Formula & Symmetry & System & Functional & Remark & Result \\
\hline
La2AgAuGa4 & Amm2 & - & DFT-r2SCAN & - & density 8.452 g/cm³; mean distance to the nearest neighbour 2.787 Å; lattice constant a 6.709 Å; lattice constant b 4.757 Å; lattice constant c 10.61 Å; mean distance from Au to its 11 nearest neighbours 3.058 Å \\
Ba4Ta2O9 & P63/m & Mn(Ta), 1 in 4 & DFT-HSE06 & - & substitution energy 7.34 eV \\
Ca2TiIr3 & P63/mmc & neutral Ca(Ir), 36-atom cell, from the pure elements & PET-OMAD-S (machine-learned potential) & - & defect formation energy 2.83 eV \\
La5Cu4P4O4Cl2 & I4/mmm & - & DFT-r2SCAN & - & lattice constant a 4.063 Å; lattice constant c 40.90 Å \\
GaS2 & P-1 & - & HISS & - & calculated band gap 2.61 eV \\
U2N3 & P-3m1 & (0001) surface, 11.3 Å film & SevenNet-l3i5 (machine-learned potential) & - & surface energy 1.14 J/m² \\
H6AlO4I & C2/c & Se substituting for I, 1 in 4 & SOGGA & doubtful: it includes the strain energy of another functional's geometry & substitution energy 2.58 eV \\
AgGa2AsS2 & F222 & - & DFT-PBEsol & doubtful: the gap is so narrow that the bands may be crossed or inverted & calculated band gap 0.12 eV \\
WMoS3Te & Pm & - & r2SCAN+rVV10 & - & calculated band gap 0.75 eV \\
Sr8Cd2In2SnSi3 & Fmm2 & - & DFT-PBEsol & - & energy of mixing from Sr4CdInSi2 and Sr4CdInSn2 in the Pmm2 structure 5.774 meV/atom \\
(001)-oriented ScNi4As2 surface & P42/mnm & 7.4 Å film & DFT-HSE06 & doubtful: it includes the strain energy of another functional's geometry & surface energy 1.71 J/m² \\
Ru2Co5Cu5 & P3m1 & Au(Co) (site 5 of 5), 6.67% Au & DFT-r2SCAN & - & density of states within about 0.4 eV of the Fermi level 0.677 states/eV per atom; spin polarisation near the Fermi level -17.87 %; net spin moment of the cell 26.45 μB; largest spin moment on one atom 1.953 μB \\
CaNb6Sn6 & P6/mmm & In(Sn) (site 1 of 3), 1 in 12 & DFT-PBEsol & - & substitution energy 0.75 eV \\
SrGaSi & P-6m2 & Ge substituting for Ga, 1 in 8 & SevenNet-l3i5 (machine-learned potential) & - & substitution energy 0.39 eV \\
NbMoHf2O8 & C222 & - & DFT-r2SCAN & - & calculated band gap 0.56 eV \\
CmO2 & Fm-3m & - & DFT-r2SCAN & doubtful & density of states within about 0.4 eV of the Fermi level 0.580 states/eV per atom; spin polarisation near the Fermi level 100 % \\
Pt5Sn2 & P4/mmm & - & SG4 & - & density of states within about 0.4 eV of the Fermi level 0.272 states/eV per atom \\
super-Cmcm InSb & - & P(Sb) (6-fold site), 1 in 12 & r2SCAN-L & - & density of states within about 0.4 eV of the Fermi level 0.329 states/eV per atom \\
Hf4Ru3Ir & - & (100)-oriented film, about 11 Å thick ({110} on the underlying cubic axes), with Fe for the outermost Ru & DFT-PBEsol & - & mean distance to the nearest neighbour 2.680 Å; height between the outermost atoms 9.131 Å; distance from a replaced site to the nearest atom of the rest of the film 2.506 Å \\
CrTi2MoN4 & P3m1 & - & DFT-HSE06 & - & density of states within about 0.4 eV of the Fermi level 0.426 states/eV per atom \\
Ta3Nb2C2N3 & P3m1 & - & DFT-HSE06 & - & density of states within about 0.4 eV of the Fermi level 0.355 states/eV per atom \\
Hg2Zn2STe3 & Cm & - & DFT-HSE06 & - & calculated band gap 0.63 eV \\
Y2Ru2BSi2 & C2/m & - & DFT-r2SCAN & - & density of states within about 0.4 eV of the Fermi level 0.391 states/eV per atom \\
Mg4ScRh5 & P4/mmm & (110) surface, 8.8 Å film & rMS-RPBEl & - & density of states within about 0.2 eV of the Fermi level 0.611 states/eV per atom \\